| Crystal | Symmetry | System | Method | Remark | Result |
|---|---|---|---|---|---|
| amorphous carbon hydrogenated to 36 at.% H (model composition C96H54) | - | one CH4 molecule, at one cell's bottleneck, in a ring of 17 C atoms, centred 1.57 Å from the nearest atom of the undisturbed glass, closest contact H to H 1.51 Å, at the transition state | r²SCAN+rVV10 | the glass is a bond-switching model; a lower path may be missing | rigid-host harmonic ω_max of the guest 3390 cm⁻¹; 2nd highest harmonic vibrational wavenumber of the guest in the rigid glass 3330 cm⁻¹; 3rd highest guest harmonic frequency in the frozen-host approximation 3220 cm⁻¹; 4th highest harmonic frequency from the guest-only partial Hessian 3070 cm⁻¹; 5th highest harmonic frequency from the guest-only partial Hessian 1590 cm⁻¹; 6th highest harmonic frequency from the guest-only partial Hessian 1580 cm⁻¹ |
| bare Mo(110) | - | reaction Mo(NtBu)2(NMe2)2 → Mo(NtBu)(NMe2)2* + NtBu* (Mo(NtBu)2(NMe2)2 = bis(tert-butylimido)bis(dimethylamido)molybdenum) at a full inhibitor layer of (dimethylamino)trimethylsilane (bound by SiMe3(NMe2) → SiC5H14N* + ½ H2; 2.0 per nm²), 1.54 nm² cell | rev-vdW-DF2//r²SCAN+rVV10 | not checked against measurements; from a constrained structure, not a true saddle; its electronic state is in doubt; the inhibitors move aside, over an unknown barrier | transition-state energy relative to the separated reactants 3.64 eV; activation barrier from the adsorbed state 4.72 eV; shift of the transition-state energy by the inhibitor, inhibited less uninhibited surface, each at its best site 7.84 eV |
| gas-phase DEA reaction HfOF + e⁻ → HfO⁻ + F | - | - | PBE0-D3(BJ)//ωB97X-D3(BJ) | not checked against measurements | 0 K thermochemical threshold energy 5.18 eV |
| asymmetric 91° GB with boundary planes (9 -1 2) and (0 1 -5) in WSi2 with the C11b structure | - | - | r2SCAN meta-GGA | a lower structure may exist | V_exc per unit area 0.39 Å; minimum Si–Si separation 2.34 Å; shortest Si–W interatomic distance 2.43 Å; minimum W–W separation 2.68 Å |
| N on O's site in a stack of amorphous HfO2 between TiN(001) electrodes with 5.2 more O per nm² | - | 2.1 Å from the electrode's outer plane at interface 1, at a site bonded to 1 Hf + 1 Ti, 8.6×10¹³ per cm² | LAK | one site in one model; not checked against measurements | ΔE_f at the gate-electrode Fermi level, N2 and O2 molecules as references 4.33 eV |
| VSi2 | P6_222, #180 | freestanding [2-1-10]-oriented nanowire, 0.79 nm in diameter,, 18 atoms/cell, cell formula V6Si12 | RPBE on rescaled r²SCAN geometries | partly reconstructed from the ideal cut; functionals differ widely on its moments | maximum atomic magnetic moment 0.00 μ_B |
| single Rh atom on suspended single-layer InSe with one V_Se in the top face | - | - | HSE06+rVV10 on r²SCAN+rVV10 geometries | not checked against measurements | permeation barrier across the sheet, referenced to the lowest-energy site 3.23 eV |
| gas-phase reaction ZnPh2 → ZnPh + Ph | - | - | a collision-limit estimate on PBE0-D3(BJ) | not checked against measurements | log10 of the upper limit to the high-pressure-limit rate constant (s⁻¹) at 200 °C -17.2; log10 of the upper limit to the high-pressure-limit rate constant (s⁻¹) at 300 °C -10.7; log10 of the upper limit to the high-pressure-limit rate constant (s⁻¹) at 400 °C -6.2 |
| aqueous oxidation of the Si-B bond of SiH2(OH)-BH3⁻ (a cluster model of boron-doped silicon) by HO2⁻ | - | 3 extra explicit H2O, [etchant] = 1 M, multistep oxidation, not the lowest path found | PBE0-D3(BJ)/SMD//B3LYP-D4 | this method missed its lab check; continuum solvation is poor at so high a charge | overall free-energy barrier ΔG‡ (25 °C, largest climb from the reactants or any earlier minimum) 83.9 kJ mol⁻¹ |
| Si on an inner site of N in free-standing monolayer MoSi2N4 | - | - | HSE06 hybrid DFT | the same atoms are lower as another defect; such sites, shapes and spins missed their lab check | μ_spin, net, at charge +1 2 μ_B; μ_spin, net, at charge 0 1 μ_B; μ_spin, net, at charge -1 0.0 μ_B |
| YAG (Y3Al5O12) | Ia-3d | Ga on Y's site | HSE06 hybrid DFT | the carriers may be the host's own; a charge may not be stable; the host's gap may be too narrow | (+/2+) level relative to the valence band maximum 0.56 eV; (+/2+) level's depth below the conduction band minimum 5.73 eV |
| silicon-rich hydrogenated amorphous silicon nitride (SiN:H) with 13% H | - | - | r²SCAN+rVV10 | the glass is a bond-switching model | mass-to-volume ratio 2.63 g/cm³ |